Computed values

Ca4ZrTi3O12 in P-1 by HSE06 => calculated direct gap Eg^dir 3.99 eV, density 4.23 g cm⁻³, ΔE vs. competing phases 14 meV atom⁻¹
Y₂CI₂ in R-3m, No. 166 by HSE06+D3 => calculated direct gap Eg^dir 1.50 eV, calculated Eg (with SOC) 0.75 eV, density 5.78 g cm⁻³, ΔE vs. competing phases -15 meV atom⁻¹
Zn3In2Se6 in P3m1 by HSE06 => calculated direct gap Eg^dir 0.40 eV
RbTi3NbO9 in Pmn21 by HSE06 => calculated direct gap Eg^dir 4.37 eV, calculated Eg (with SOC) 4.09 eV
ordered Cd₀.₇₅Zn₀.₂₅S in I-42m, No. 121 by HSE06 => calculated direct gap Eg^dir 2.30 eV, density 4.59 g cm⁻³, ΔE vs. competing phases 9 meV atom⁻¹
GeSb₂Te₄ in R3m, No. 160 by HSE06 => calculated direct gap Eg^dir 0.45 eV, calculated Eg (with SOC) 0.00 eV
RbBa₄Sb₃O in I4/mcm, No. 140 by HSE06 => calculated direct gap Eg^dir 1.66 eV
PdTi₂O₆ in P4₂/mnm, No. 136 by r²SCAN+U => calculated direct gap Eg^dir 0.78 eV